N(Se) in 2H-WSe2 (total magnetic moment 1 μB for q = 0 and 0 μB for q = -1) was studied in HISS (remark: such values missed their lab check), where its PL FWHM (0 K, electron capture, initial charge 0) equals 0.06 eV and its free-to-bound emission linewidth at 0 K (hole capture in charge state -1) equals 0.06 eV.
In(i) in zincblende InP (total magnetic moment 1 μB for q = +2 and 0 μB for q = +1) was studied in DFT (r2SCAN) (remark: such values missed their lab check), where its PL FWHM (0 K, electron capture, initial charge +2) equals 0.14 eV and its free-to-bound emission linewidth at 0 K (hole capture in charge state +1) equals 0.16 eV.